First-principles data

| compound | system | theory | remark | result |
|---|---|---|---|---|
| initially bare monoclinic ZrO2(-111), after replacing 5.3 O per nm² by 2 F each | 1.33 nm² cell | r2SCAN+rVV10 | - | mean Bader charge (added F bonded to 2 Zr) -0.75 e; mean F-Zr bond length (added F bonded to 2 Zr) 2.171 Å |
| HCOOH adsorbed on the (0001) face of ruthenium with an existing adlayer of 1.3 EtCp/nm² | 1.59 nm² cell | r2SCAN+rVV10//rev-vdW-DF2 | the same calculation in rev-vdW-DF2 missed its lab check on clean surfaces | adsorption energy (negative if bound) -0.92 eV |